First-principles data

BaSrZr2O6 (space group Pmm2); GGA-PBEsol; mean electron effective mass 0.57 m_e
ordered ZnSe0.25S0.75 (space group No. 215); SCAN; mean electron effective mass 0.18 m_e
Sr2BN2Br (space group No. 166), -2% (0001) biaxial strain; revPBE+D3(BJ); mean electron effective mass 0.39 m_e
ordered K0.5Li0.5Ta0.5Nb0.5O3 (space group No. 146); LDA; mean electron effective mass 0.83 m_e
Y3AlO6 (space group R3); GGA-PBE; mean electron effective mass 0.57 m_e
SiO2 (space group No. 182); GGA-PBE; mean electron effective mass 0.57 m_e; vs lab value: SiO2 (amorphous): electron mass = 0.5 m_e (film, tunnelling effective mass, thermally grown thin oxide, Fowler-Nordheim tunnelling)
ordered Sn0.25Si0.75O2 (space group No. 12), -2% (010) biaxial strain; GGA-PBE; mean electron effective mass 0.36 m_e
CdInAlO4 (space group R3m); GGA-PBE (remark: doubtful: the differences between the cells may be largely numerical noise or rounding); mean electron effective mass 0.21 m_e